Computed values

At the LDA level, the (11-20) surface of Hg4ZnSe2Te3 [R3m] (4.4 Å film) shows an ionization potential of 5.41 eV.
According to vdW-DF3-opt1, the (100) surface plane of Na2TlNbO4 [I-42m] (14.7 Å film) has an ionization potential of 6.35 eV.
At the PBEsol+D3(BJ) level, a 2D form of InSnSe3 [P-31m] (1 layer) shows an ionization potential of 5.59 eV.
At the HLE16 level, the (100) surface of CaHOF [Pmn21] (5.3 Å film) shows an ionization potential of 6.47 eV.